rhombohedral Ti5Al2C3(0001) grown on hexagonal AlN(0001)A; r2SCAN+rVV10 (remark: this method failed a lab check: work of separation); interface separation energy: 4.42 J/m²
monoclinic Al2O3(100) with a cubic TiCoSb(100) overlayer; r2SCAN+rVV10 with HSE06 band edges; valence band offset ΔE_v (positive if lower in Al2O3): 3.64 eV; conduction band offset ΔE_c (positive if lower in Al2O3): -1.60 eV
C15 YNi2(111) grown on trigonal Ag2BaS2(0001); r2SCAN+rVV10; shortest interfacial contact distance: 2.48 Å; interface dipole potential step ΔV: -0.862 eV
β′-NbRu(101)/trigonal Te(10-10) interface; r2SCAN+rVV10 with HSE06 band edges (remark: this method failed a lab check: a barrier's change between two metals on one substrate); n-type Schottky barrier: 0.425 eV; p-type Schottky barrier: -0.0135 eV
L12 DyAl3; DFT-r2SCAN (remark: the crystal is unstable); energy liberated by reaction with solid Al: 0.00 eV per Al atom
Ni(111) on Nb2O5(100) (B-type pentoxide structure); r2SCAN+rVV10; film–substrate separation: 1.77 Å
rhombohedral NaHF2(11-20) with a trigonal SiO2(10-10) overlayer, fit 3; r2SCAN+rVV10 with HSE06 band edges; valence band offset ΔE_v (positive if lower in NaHF2): 0.908 eV; conduction band offset ΔE_c (positive if lower in NaHF2): -0.640 eV
Ga on Ge(001); r2SCAN with HSE06 band edges; n-type Schottky barrier: 0.707 eV; p-type Schottky barrier: -0.0541 eV
Sc6SeO12 (R-3, No. 148); DFT-r2SCAN; magnetization M: 0.00 μ_B/atom
α-Ti3SiC2(0001)/orthorhombic BaPdS2(110) interface; r2SCAN+rVV10 with HSE06 band edges (remark: this method failed a lab check: a barrier's change between two metals on one substrate); n-type Schottky barrier: 0.0619 eV; p-type Schottky barrier: 1.14 eV
HfSr on top of amorphous ZrO2; DFT-r2SCAN (remark: a learned potential made the glass); vacuum WF of the gate electrode with the dielectric removed: 2.73 eV; rigid work of separation: 3.11 J/m²
1T-PtTe2(0001) grown on trigonal BaZnO2(10-10); r2SCAN+rVV10; shortest interfacial contact distance: 2.36 Å; interface dipole potential step ΔV: 0.0219 eV